Simulation summary

hydroxylated (101) face of α-cristobalite SiO2 with 4.9 OH nm⁻² present as single silanols, band of the bend of OH bonded to Si (the lower in wavenumber of 2 such; one mode per cell) at the reacting site after the step Mg-O-H* + Hf(NMe2)4 → Mg-O-Hf(NMe2)3* + HNMe2 (earlier: MgCp2 binds at O-H and loses Cp as CpH, then H2O replaces the grafted group's Cp with OH, releasing CpH), 1.6 nm² cell; r²SCAN+rVV10 (remark: not checked against measurements; the product may have lower forms); absolute IR intensity A per cell (E-field perpendicular to the surface) 4.4 km/mol
hydroxylated monoclinic HfO2(001), with 7.6 bridging OH per nm², reaction O-H* + (O)2Zr(C5H5)(NMe2)* → (O)3Zr(C5H5)* + HNMe2 (later ligand exchange; following O-H* + ZrCp(NMe2)3 → O-Zr(C5H5)(NMe2)2* + HNMe2 and then O-H* + O-Zr(C5H5)(NMe2)2* → (O)2Zr(C5H5)(NMe2)* + HNMe2; the grafted Zr is bonded to three O of the surface), 1.06 nm² cell; HSE06-D3(BJ)//r²SCAN+rVV10 (remark: r2SCAN+rVV10 missed its lab check on barriers; a higher saddle may lie on the way); activation energy 0.95 eV; transition-state energy relative to the adsorbed products 0.35 eV
polar orthorhombic (Pca21) HfO2 with La on 12.5% of the cation sites and compensating vacancies on 3.12% of the O sites, with the dopants filling adjacent cation planes in turn, normal to the polar phase's c axis, stress-free, Hf28La4O62 cell; LDA (remark: not checked against measurements; the polar phase is strongly distorted); unit-cell edge length a 5.195 Å; b-axis length 5.072 Å; c-axis lattice parameter 5.068 Å
gaseous SiMeI, name: iodo(methyl)silicon; G0W0@ωB97X-D3(BJ)//ωB97X-D3(BJ) (remark: not checked against measurements); electron binding energy of occupied level 6, numbered downward from the highest with degenerate levels taken together 21.2 eV; electron binding energy of occupied level 7, numbered downward from the highest with degenerate levels taken together 22.8 eV
second transition state in the aqueous cleavage of the Ge-Ge bond of Ge(OH)2-Ge on an edge of a ten-atom cage cut from germanium and capped with H, as on a (100) face (a cluster model of germanium) by water, 3 further explicit waters, in pure water, direct path with no adduct; at this point: H transfer; ωB97M-V/SMD//B3LYP-D4; IAO atomic charge at the Ge centre 1.33 e; partial charge on the leaving germanium from intrinsic atomic orbital analysis -0.24 e
non-crystalline Ga-Zn oxide of metal composition Ga:Zn = 1:2, O atom (bonded to 1 Ga and 3 Zn; 3.74 Å from the defect) at an O vacancy (charge +2; the missing O was bonded to 4 Zn; nearest metals Zn at 1.9 Å, Zn at 2.1 Å, Zn at 2.4 Å, Zn at 3.0 Å and Zn at 3.3 Å); HSE06 on r²SCAN geometries (remark: such values missed their lab check; a learned potential made the glass); oxygen-17 quadrupolar coupling C_Q 3.45 MHz
F/NH-terminated β-Si3N4(0001) (6.0 F/nm², 6.0 NH/nm²), etch step (*N)SiF3 + HCl(g) → *NH + SiClF3(g) (HCl breaking the last Si-N back bond; once the site has reacted with 2 HF), 1.50 nm² cell; transition-state theory on r²SCAN+rVV10 (remark: this method missed its lab check on barriers); log10 of the elementary-step rate per free surface site in s⁻¹ from the gas at p = 1 Torr and T = 25 °C -15.1; log10 of the elementary-step rate per free surface site in s⁻¹ from the gas at p = 1 Torr and T = 250 °C -7.7; log10 of the elementary-step rate per free surface site in s⁻¹ from the gas at p = 1 Torr and T = 600 °C -3.6; log10 of the rate constant in s⁻¹ for passage from the adsorbed state through the TS at 25 °C -10.7; log10 of the rate constant in s⁻¹ for passage from the adsorbed state through the TS at 250 °C -1.4; log10 of the rate constant in s⁻¹ for passage from the adsorbed state through the TS at 600 °C 3.4
Ga2O3 with an amorphous structure, Ga atom (with a share of the trapped electrons; neighbours O at 1.88, 1.88 and 1.97 Å; nearest metal Ga at 2.45 Å; 3.74 Å from the defect) at interstitial H (charge -1; as a hydroxyl; nearest metals Ga at 2.3 Å, Ga at 2.5 Å, Ga at 2.7 Å, Ga at 2.8 Å and Ga at 3.0 Å); r²SCAN ΔSCF (remark: not checked against measurements; a learned potential made the glass; metals trap two of the electrons; includes a lasting rearrangement of the glass; without the cell's charged background, about 0.2 eV higher per unit of positive charge); E_B(Ga 2p) − ⟨E_B(Ga 2p, defect-free film)⟩ -0.44 eV
amorphous solid Ru60Si15O25, melt-quenched, atoms at rest; PBEsol + Kubo-Greenwood (remark: the same calculation in r2SCAN missed its lab check on glasses; its elements have begun to separate, so it may depend on the cell's size; not fully relaxed; a learned potential made the glass); ρ_0 192 uOhm cm
a Ga vacancy near the interface of Al2O3 on Ga-terminated GaAs(001), 6.1 Å into the GaAs from interface 1, the upper cation-terminated (001) face of GaAs against Al2O3, at a site bonded to 4 As; HISS (remark: one site in one model; the defect moves or rebonds away from this site; not converged with the cell's size; the same calculation in HSE06 missed its lab check); thermodynamic charge transition level ε(+1/-2) referenced to the GaAs valence band maximum 0.62 eV
reaction [MoO2(C3H3O4)2(H2O)](aq) ⇌ [MoO2(C3H2O4)(C3H3O4)(H2O)]⁻(aq) + H⁺(aq), ligand, in any protonation state: malonate; PBE0-D3(BJ)/SMD//B3LYP-D4 with 12 explicit outer waters (remark: the same calculation in ωB97M-V/SMD missed its lab check; the method's mean absolute error on like measurements is 2.2 log units; a species often fell apart among outer waters); acid dissociation constant (pKa) at 25 °C 1.5
amorphous multicomponent oxide with In, Ga and Zn cations in a mole ratio of 5:1:6, O atom (bonded to 3 In and 1 Zn; 3.17 Å from the defect) at an O vacancy with one H 2.0 Å away (charge -1; as H on metal; the missing O was bonded to 1 In, 1 Ga and 1 Zn; the metals nearest to the vacant site are Zn at 1.6 Å, Ga at 1.7 Å, In at 2.3 Å, Zn at 3.4 Å and In at 3.4 Å); HSE06 on r²SCAN geometries (remark: such values missed their lab check; a learned potential made the glass; it may ionize in a larger cell; metals trap two of the electrons, and in HSE06 such forms are almost never as stable as charge +1); oxygen-17 quadrupolar coupling C_Q 2.16 MHz